DFT results

| crystal | system | theory | remark | result |
|---|---|---|---|---|
| hydroxylated tetragonal SrTiO3(001), SrO-ended, with 3.3 OH that bridge two Sr and 3.3 lattice OH per nm² | etch step *Sr + *OH + HBr(g) → *Sr-Br + H2O(g) (HBr turning OH into H2O, with its Br going to Sr), 1.21 nm² cell | ωB97M-V//r²SCAN+rVV10 | not checked against measurements; no saddle was found; the surface is metastable, as it has a lower form | overall barrier (largest rise from any state to a later one, desorption included) 0.61 eV |
| cubic BN | boron–nitrogen divacancy, charge -2, atom: B with 3 N at 1.55 Å, 1.5 Å from the defect | PBEsol ΔSCF on r²SCAN geometries | such values missed their lab check, which had only other elements | core-level B 1s binding-energy shift (relative to the perfect crystal) -1.56 eV |
| amorphous Ga2O3 | O atom (neighbours Ga at 1.87 Å (which has 4 O), Ga at 1.90 Å (4 O), Ga at 2.13 Å (4 O); 2.45 Å from the defect) at an O vacancy (charge +1; the missing O was bonded to 3 Ga; nearest metals Ga at 1.8 Å, Ga at 1.9 Å, Ga at 2.6 Å, Ga at 3.1 Å and Ga at 3.5 Å) | DFT-r2SCAN | not checked against measurements; a learned potential made the glass; this form is never the stable one in HSE06 | isotropic ¹⁷O hyperfine coupling -111 MHz; principal ¹⁷O hyperfine value (smallest in size) -102 MHz; principal ¹⁷O hyperfine value (middle in size) -102 MHz; principal ¹⁷O hyperfine value (largest in size) -130 MHz |
| gaseous Mo(PF3)6 | 10 Pa in 100 Pa of N2 | unimolecular rate theory on ωB97M-V//PBE0-D3(BJ) | this method missed its lab check on main-group rates | log10 of an upper bound on the total one-step unimolecular decomposition rate in s⁻¹ (100 °C) -4.4; log10 of an upper bound on the total one-step unimolecular decomposition rate in s⁻¹ (200 °C) 0.9; log10 of an upper bound on the total one-step unimolecular decomposition rate in s⁻¹ (300 °C) 4.4; log10 of an upper bound on the total one-step unimolecular decomposition rate in s⁻¹ (400 °C) 6.5; temperature at which an upper bound on the total one-step unimolecular decomposition rate reaches 0.01 s⁻¹ 140 °C |
| gas-phase bond fission of SiCl(NH2)3 yielding Si(NH2)3 + Cl | - | CCSD(T)//ωB97X-D3(BJ) | not checked against measurements | bond dissociation energy at 0 K 5.12 eV |
| gas-phase reaction WBr5 → WBr4 + Br | - | PBE0-D3(BJ) | spin-orbit coupling is treated only roughly | bond dissociation enthalpy at 298 K 197.9 kJ/mol; reaction entropy at 298 K and 1 bar 134 J/(mol K) |
| the third transition state in the aqueous cleavage of the Si-Si bond of SiH(SiH3)2-SiH3 (a cluster model of silicon) by OH⁻ | 3 further explicit waters, etchant at 1 mol/L, associative path; at this point: H transfer | ωB97M-V/SMD//B3LYP-D4 | - | intrinsic atomic orbital charge on the central Si 0.66 e; intrinsic atomic orbital charge on the leaving Si -0.08 e |
| N2 on Al-terminated θ-CuAl2(001) | - | rev-vdW-DF2 | this method missed its lab check on binding energies; the surface itself rearranges | harmonic free energy of adsorption at 10 Pa (200 °C) 0.75 eV; harmonic free energy of adsorption at 10 Pa (300 °C) 1.00 eV; harmonic free energy of adsorption at 10 Pa (400 °C) 1.25 eV |